r²SCAN gives CuSn2 in Fm-3m a calculated bandgap energy of 0.0 eV.
HSE06 predicts that a (100) slab of Nb6VPd intermetallic in #139 (6.9 Å thick film) has a calculated bandgap energy of 0.0 eV.
HSE06 gives the (10-10) surface of IrRh2NiAl4 in R-3m (6.0 Å film) a calculated bandgap energy of 0.0 eV.
rSCAN predicts that Zr3Pd4P2As2 in #121 (remark: doubtful: the result may owe much to the strain of another method's geometry) has a calculated bandgap energy of 0.5 eV.
vdW-DF2 predicts that a Zr6NO2(001) slab in #58 (19.4 Å thick film) has a calculated bandgap energy of 0.0 eV.
HSE06 gives Ca2MgNi2 in Immm a calculated bandgap energy of 0.0 eV.
PBEsol+DMFT predicts that MnFe2PdNi2 intermetallic in #99 has a calculated bandgap energy of 0.0 eV.
mTASK predicts that potassium palladium telluride (K2PdTe2) in #71 has a calculated bandgap energy of 1.2 eV.
r²SCAN predicts that Ta5W3 intermetallic in #229 has a calculated bandgap energy of 0.0 eV.
HSE03+SOC gives strontium calcium germanide (SrCaGe) in #189 (remark: doubtful: the gap is so narrow that the bands may be crossed or inverted) a calculated bandgap energy of 0.1 eV.
HSE06 predicts that the (010) surface of Ti5In in Amm2 (7.3 Å film) has a calculated bandgap energy of 0.0 eV.
GW (G0W0 from r2SCAN) predicts that aluminum indium selenide (AlIn2Se3) in #1 has a calculated bandgap energy of 2.1 eV.
HISS+SOC gives an In2PSb(010) slab in #8 (4.4 Å thick film) a calculated bandgap energy of 2.2 eV.
PBEsol predicts that manganese iron boride (MnFeB2) in #109 has a calculated bandgap energy of 0.0 eV.
HSE06 gives a (101) slab of Ta2Sn intermetallic in #139 (9.8 Å thick film) a calculated bandgap energy of 0.0 eV.
r2SCAN+SOC predicts that the (001) surface of SrPdP in P213 (9.5 Å film) has a calculated bandgap energy of 0.0 eV.
BEEF-vdW predicts that KTcO3 in P21/m has a calculated bandgap energy of 0.9 eV.
HISS predicts that the (010) surface of Ba2Mg2Ga in C2/c (11.1 Å film) has a calculated bandgap energy of 0.0 eV.
vdW-DF3-opt2 gives TaPO5 in P4/nmm a calculated bandgap energy of 3.7 eV.
HISS predicts that a (111) film of Rb2ZrBr6 (about 12 Å thick (on the ordered crystal's own axes), with Cs for the outermost Rb) has a calculated bandgap energy of 4.5 eV.
HSE06 predicts that a (11-20) film of Ni2CuIn2 (about 8 Å thick (on the ordered crystal's own axes), with Sn for the outermost In) has a calculated bandgap energy of 0.0 eV.
r2SCAN0 predicts that Cd3Hg5Be2S2Te8 in #6 has a calculated bandgap energy of 1.3 eV.
HISS predicts that the (010) surface of CdGa4Bi4S in R3m (4.4 Å film) has a calculated bandgap energy of 1.6 eV.
HSE06 predicts that RbCdInIBr5 in #1 has a calculated bandgap energy of 3.5 eV.